{"compound": "vitreous TiSi2O6", "system": "reaction Si-O + H2O → Si-OH + H-O of one molecule with one Si-O bond, at one 1.61 Å bond picked as typical, with the attacked Si bonded to 4 O, and the leaving O to 1 Si and 1 Ti at an angle of 139° to the bond, before the molecule comes", "method": "r²SCAN+rVV10", "remark": "a learned potential made the glass", "Bader charge of the attacked Si [e]": 3.27, "Bader charge of the leaving O [e]": -1.40}
{"compound": "non-crystalline SiOₓ of composition x = 1.75 (Si40O70 cell)", "system": "reaction Si-Si + HBr → Si-Br + H-Si of one molecule with one Si-Si bond, at one 2.32 Å bond picked for a low transition state, with the attacked Si bonded to 3 O and 1 Si, and the leaving Si to 3 O and 1 Si at angles of 104°, 114° and 115° to the bond, in the product", "method": "r²SCAN+rVV10", "remark": "the glass is a bond-switching model; other bonds change too", "Bader charge of the attacked Si [e]": 3.08, "Bader charge of the leaving Si [e]": 3.16, "Bader charge of the molecule's Br [e]": -0.64, "Bader charge of the transferred H [e]": -0.75}
{"compound": "densified a-SiO2", "system": "reaction Si-O + NH3 → Si-NH2 + H-O of one molecule with one Si-O bond, at one 1.64 Å bond picked for a low transition state, with the attacked Si bonded to 4 O, and the leaving O to 2 Si at an angle of 122° to the bond, with the molecule beside it, before it reacts", "method": "r²SCAN+rVV10", "remark": "the glass is a bond-switching model", "Bader charge of the attacked Si [e]": 3.26, "Bader charge of the leaving O [e]": -1.62, "Bader charge of the molecule's N [e]": -1.33, "Bader charge of the transferred H [e]": 0.45}
{"compound": "a-SiCN:H with 21 at.% H (modeled as Si46N32C26H28)", "system": "reaction Si-H + H2 → Si-H + H2 of one molecule with one Si-H bond, at one 1.49 Å bond picked for a low transition state, with the attacked Si bonded to 1 H, 1 N and 2 C, and the leaving H to 1 Si, with the molecule beside it, before it reacts", "method": "r²SCAN+rVV10", "remark": "the glass is a bond-switching model", "Bader charge of the attacked Si [e]": 2.63, "Bader charge of the leaving H [e]": -0.67, "Bader charge of the molecule's attacking H [e]": 0.00, "Bader charge of the transferred H [e]": 0.00}
{"compound": "amorphous Si4O5N2", "system": "reaction Si-O + HCl → Si-Cl + H-O of one molecule with one Si-O bond, at one 1.63 Å bond picked for a low transition state, with the attacked Si bonded to 3 O and 1 N, and the leaving O to 2 Si at an angle of 131° to the bond, at the transition state", "method": "r²SCAN+rVV10", "remark": "a learned potential made the glass; the attacked bond doesn't fully break", "Bader charge of the attacked Si [e]": 3.18, "Bader charge of the leaving O [e]": -1.56, "Bader charge of the molecule's Cl [e]": -0.72, "Bader charge of the transferred H [e]": 0.66}
{"compound": "silicon oxycarbide (amorphous, 9 at% C, 0 at% H, model formula Si42C10O64)", "system": "reaction Si-O + HBr → Si-Br + H-O of one molecule with one Si-O bond, at one 1.63 Å bond picked as typical, with the attacked Si bonded to 4 O, and the leaving O to 2 Si at an angle of 134° to the bond, at the transition state", "method": "r²SCAN+rVV10", "remark": "the glass is a bond-switching model; the attacked bond doesn't fully break", "Bader charge of the attacked Si [e]": 3.17, "Bader charge of the leaving O [e]": -1.55, "Bader charge of the molecule's Br [e]": -0.63, "Bader charge of the transferred H [e]": 0.64}
{"compound": "porous organosilicate glass (SiCOH) with a CH3:Si ratio of 2:3 (Si27C18O45H54 model)", "system": "reaction Si-CH3 + HBr → Si-Br + CH4 of one molecule with one Si-CH3 bond, at one 1.84 Å bond picked for a low product, with the attacked Si bonded to 3 O and 1 C, and the leaving C to 3 H and 1 Si at angles of 110°, 111° and 111° to the bond, with the molecule beside it, before it reacts", "method": "r²SCAN+rVV10", "remark": "the glass is a bond-switching model", "Bader charge of the attacked Si [e]": 3.16, "Bader charge of the leaving C [e]": -0.76, "Bader charge of the molecule's Br [e]": -0.12, "Bader charge of the transferred H [e]": 0.12}
{"compound": "amorphous SiO2 with one OH group to six Si (modelled as Si36O75H6)", "system": "reaction Si-OH + CH3OH → Si-OCH3 + H2O of one molecule with one Si-OH bond, at one 1.62 Å bond picked for a low product, with the attacked Si bonded to 4 O, and the leaving O to 1 H and 1 Si at an angle of 115° to the bond, before the molecule comes", "method": "r²SCAN+rVV10", "remark": "the glass is a bond-switching model", "Bader charge of the attacked Si [e]": 3.26, "Bader charge of the leaving O [e]": -1.46}
{"compound": "amorphous hydrogenated silicon carbide (a-SiC:H) containing 42 at.% hydrogen (Si40C44H60 model)", "system": "reaction Si-C + HCl → Si-Cl + H-C of one molecule with one Si-C bond, at one 1.88 Å bond picked as typical, with the attacked Si bonded to 4 C, and the leaving C to 2 H and 2 Si at angles of 107°, 108° and 111° to the bond, at the transition state", "method": "r²SCAN+rVV10", "remark": "the glass is a bond-switching model", "Bader charge of the attacked Si [e]": 2.55, "Bader charge of the leaving C [e]": -0.77, "Bader charge of the molecule's Cl [e]": -0.70, "Bader charge of the transferred H [e]": -0.02}
{"compound": "borophosphosilicate glass (BPSG) with 3 B and 2 P atoms per 14 Si atoms (Si28B6P4O75 cell)", "system": "reaction Si-O + H2S → Si-SH + H-O of one molecule with one Si-O bond, at one 1.62 Å bond picked as typical, with the attacked Si bonded to 4 O, and the leaving O to 2 Si at an angle of 143° to the bond, in the product", "method": "r²SCAN+rVV10", "remark": "the glass is a bond-switching model", "Bader charge of the attacked Si [e]": 3.12, "Bader charge of the leaving O [e]": -1.46, "Bader charge of the molecule's S [e]": -0.62, "Bader charge of the transferred H [e]": 0.66}